First-principles data

Formula; Space group; Case; experimental value; Functional; Remark; Result
4H-silicon carbide(11-20) slab; -; SiC termination above SiC, from the bulk band edges; SiC (cubic, F-43m): ionisation energy = 7 eV (photoemission threshold); HSE06; -; ionization potential (IP) 6.43 eV
CuMg2AlSe4; I-42m; Mg on Al's site, in the growth that favours it most; -; r²SCAN with HSE06 band edges; further charges may be stable; formation energy (EF = Eg/2) 0.21 eV
Ag2W2O7 (silver ditungstate); No. 2; neutral missing O atom, Wyckoff position 2i (0.34, 0.23, 0.51), O-rich limit; -; r²SCAN; -; E_form 3.99 eV
CuRhSiS4(110) slab; No. 74; a half-occupied layer of Cu termination above 2 S, from the bulk band edges; -; r²SCAN; -; ionization potential (IP) 5.64 eV